First-principles data

Within HSE06, an oxygen-site vacancy neighboring substitutional tin on the hafnium site (V_O–Sn_Hf) in monoclinic hafnium(IV) oxide (P2_1/c) (charge +1, spin 1/2, on the O site with 3 Hf at a mean 2.08 Å, about C1 symmetry, nucleus: O with 2 Hf at 2.04 to 2.12 Å and 1 Sn at 2.07 Å, 2.07 Å from the atom with the most spin) (remark: this charge is never the stable one) is found to have a principal ¹⁷O hyperfine value (smallest in size) of -53.1 MHz, a principal ¹⁷O hyperfine value (middle in size) of -53.2 MHz, a principal ¹⁷O hyperfine value (largest in size) of -94.1 MHz and a core-polarization part of the isotropic ¹⁷O hyperfine coupling of 10.5 MHz.